binary-encounter-Bethe (BEB) theory on G0W0 levels//ωB97X-D3(BJ) gives gaseous Mg(NEtMe)(OH) (name: (ethylmethylamido)(hydroxo)magnesium) (remark: not checked against measurements) an electron energy at the peak of the ionisation cross section of 72 eV.
binary-encounter-Bethe (BEB) theory on G0W0 levels//ωB97X-D3(BJ) gives gaseous BMe2(O2CH) (name: (formato)dimethylborane) (remark: not checked against measurements) an electron energy at the peak of the ionisation cross section of 81 eV.